With PET-OMAD-S+D3(BJ) (machine-learned potential), we obtain for rhombohedral InSc3O6 in R3, rhombohedral (+2% (0001) biaxial strain) a volume of 11.9 Å³/atom.